Simulation summary

DFT-r2SCAN run on YRhO3 (space group Pnma) finished: O a-axis RMS displacement at 298 K = 0.074 angstrom, rms vibrational amplitude of O in the b direction at 298 K = 0.085 angstrom, rms thermal displacement of O atoms parallel to c at 298 K = 0.077 angstrom
HSE06+SOC run on Rb2Se2 (space group P-62m), holes finished: maximum power factor per unit relaxation time (PF/τ) at 300 K = 10 ×10¹⁰ W/(m K² s), maximum power factor per unit relaxation time (PF/τ) at 600 K = 22 ×10¹⁰ W/(m K² s), maximum power factor per unit relaxation time (PF/τ) at 900 K = 28 ×10¹⁰ W/(m K² s)
DFT-r2SCAN run on Zr4C2SbSe (space group P-6m2) finished: bulk resistivity at room temperature = 36.0 μΩ-cm
DFT-r2SCAN run on K2NdP5O15 (space group Cc) finished: largest electro-optic tensor element r_ij = 0.72 pm/V, maximum n³r = 2.91 pm/V, max. EO figure of merit n³r/ε_r (ε_r parallel to the field) = 0.40 pm/V